Computed values

Task: estimate the DFT (r2SCAN) result for CaHfPt2As2 (space group P63/mmc, hexagonal).
Answer: magnetic moment per atom 0.00 μB per atom

Task: estimate the r2SCAN+U result for yttrium nickelate (space group C2/m, monoclinic).
Answer: magnetic moment per atom 0.20 μB per atom

Q: What does DFT (r2SCAN) give for CaPt2Au3 (space group P6/mmm)?
A: The magnetic moment per atom is 0.00 μB per atom.

Task: estimate the DFT (r2SCAN) result for Ga2SiAs2 (space group Imm2).
Answer: magnetic moment per atom 0.00 μB per atom

Q: What does r2SCAN+rVV10 give for NaAlGeSe4 (space group I222, orthorhombic)?
A: The magnetic moment per atom is 0.00 μB per atom.

Task: estimate the r2SCAN+rVV10 result for NaAl5Ge (space group Cmcm, orthorhombic).
Answer: magnetic moment per atom 0.00 μB per atom

Task: estimate the r2SCAN+rVV10 result for NaAsTe2 (space group Ccc2, orthorhombic).
Answer: magnetic moment per atom 0.00 μB per atom

Task: estimate the DFT (r2SCAN) result for RbLa3Te4 (space group R-3m, rhombohedral).
Answer: magnetic moment per atom 0.00 μB per atom

Task: estimate the DFT (r2SCAN) result for Ag4(PO4)I (space group P21/m, monoclinic).
Answer: magnetic moment per atom 0.00 μB per atom

Q: What does DFT (r2SCAN) give for RbCd(NO2)3 (space group C2, monoclinic)?
A: The magnetic moment per atom is 0.00 μB per atom.

Q: What does r2SCAN+rVV10 give for Ba4HgBi2 (space group I4/mcm, tetragonal)?
A: The magnetic moment per atom is 0.17 μB per atom.

Task: estimate the r2SCAN+rVV10 result for GaB2F7 (space group P1, triclinic).
Answer: magnetic moment per atom 0.00 μB per atom

Task: estimate the DFT (r2SCAN) result for potassium zirconate (space group Cmcm, orthorhombic).
Answer: magnetic moment per atom 0.00 μB per atom

Q: What does r2SCAN+rVV10 give for thallium(I) hydroxide (space group P21, monoclinic)?
A: The magnetic moment per atom is 0.00 μB per atom.

Task: estimate the HSE06+D3 result for LiScIn2F6 (space group Fm-3m, cubic).
Answer: magnetic moment per atom 0.00 μB per atom

Q: What does DFT (r2SCAN) give for Zr3F11 (space group C2, monoclinic)?
A: The magnetic moment per atom is 0.00 μB per atom.

Task: estimate the DFT (r2SCAN) result for ThGeO4 (space group P-43m).
Answer: magnetic moment per atom 0.00 μB per atom

Task: estimate the DFT (r2SCAN) result for Zn2H4C(CO3)(OH)2 (space group Cmm2).
Answer: magnetic moment per atom 0.00 μB per atom

Q: What does DFT-PBEsol give for NaCaAl4 (space group F-43m)?
A: The magnetic moment per atom is 0.00 μB per atom.

Task: estimate the DFT (r2SCAN) result for CdReCO6 (space group P-1, triclinic).
Answer: magnetic moment per atom 0.00 μB per atom

Q: What does DFT-PBE give for LiPdAlSi (space group F-43m, cubic)?
A: The magnetic moment per atom is 0.00 μB per atom.

Task: estimate the hybrid DFT (HSE06) result for Li2BeSbH (space group P3m1, trigonal).
Answer: magnetic moment per atom 0.00 μB per atom

Task: estimate the DFT (r2SCAN) result for Cu4PS (space group P4/mmm, tetragonal).
Answer: magnetic moment per atom 0.00 μB per atom

Task: estimate the DFT (r2SCAN) result for Pb3TiO6 (space group Cm, monoclinic).
Answer: magnetic moment per atom 0.00 μB per atom